Computed values

DFT-r2SCAN predicts that MgAgHg₂Te₄ [Ama2] has a Debye temperature from elastic wave velocities of 126.9 K. DFT (LDA) predicts that GeSnTe2 [P4/mmm] has a volume per atom of 28 Å3/atom. PET-OMat-S (machine-learned potential) gives KNbS₂ [P6̄m2] a G_H of 38.38 GPa, a VRH-averaged elastic modulus E of 98.06 GPa, an elastic modulus C11 of 123.4 GPa, an elastic modulus C12 of 61.00 GPa, an elastic modulus C13 of 34.61 GPa and an elastic modulus C33 of 154.1 GPa. DFT (LDA) predicts that gray As [R3̄m] (uniaxial [112̄0] strain of +1.5%) (remark: doubtful: the k-mesh, or the interpolation on it, may be too coarse) has an average DOS within approximately ±0.2 eV of the Fermi level of 0.056 states/eV per atom.